Computed values

Compound  Case  Method  Remark  Relative potential energy (reference: substrate at rest, projectile far from the surface) [eV]
Si(100)-(2×1), with one Br on each dimer atom  one impact of a neutral 50 eV Ar atom, incident at 75° from the normal, on a line that passes 1.68 Å from Br 2.1 Å above the top and 0.29 Å from Br 2.1 Å above the top, slab at 0 K, at the moment of the greatest force on the projectile  r²SCAN  not checked against measurements; one trajectory, not a mean  4.67
clean W(100)  one impact of a neutral 25 eV He atom, incident along the normal, on a line that passes 0.42 Å from W at the top and 1.76 Å from W 1.5 Å below the top, slab at 0 K, at the moment of the greatest force on the projectile  r²SCAN  not checked against measurements; one trajectory, not a mean  21.18
bare m-HfO$_2$($\bar{1}$11) surface  one impact of a neutral 15 eV Ar atom, incident along the normal, on a line that passes 0.80 Å from O 1.2 Å below the top and 1.59 Å from Hf 1.2 Å below the top, slab at 0 K, at the moment of the greatest force on the projectile  r2SCAN+rVV10 on r2SCAN geometries  not checked against measurements; one trajectory, not a mean  8.69
rearranged form of amorphous SiO2 with F  one impact of a neutral 25 eV Ar atom, incident along the normal, on a line that passes 0.56 Å from F 1.4 Å below the top and 0.92 Å from Si 2.3 Å below the top, slab at 0 K, at the moment of the greatest force on the projectile  RPBE on r2SCAN geometries  not checked against measurements; one trajectory, not a mean; a learned potential made the glass  8.86
clean Pt(111)  one impact of a neutral 6.8 eV Xe atom, incident at 45° from the normal, on a line that passes 0.89 Å from Pt at the top and 1.11 Å from Pt at the top, slab at 0 K, at the moment of the greatest force on the projectile  RPBE on r2SCAN geometries  not checked against measurements; one trajectory, not a mean  4.17
monolayer MoS$_2$  one impact of a neutral 25 eV Ar atom, incident along the normal, on a line that passes 0.98 Å from S at the top and 1.12 Å from Mo 1.6 Å below the top, slab at 0 K, at the moment of the greatest force on the projectile  PBEsol on r2SCAN geometries  not checked against measurements; one trajectory, not a mean  10.12